DFT results

1. TaWSi4 [Cmmm], (100) face, film thickness 4.6 Å: PET-OMat-S (machine-learned potential) surface energy γ 1.87 J/m^2
2. WMoSi4 [Cmme], (110) surface, 7.8 Å film: rev-vdW-DF2 (remark: doubtful: it includes the strain energy of another functional's geometry) surface energy γ 2.75 J/m^2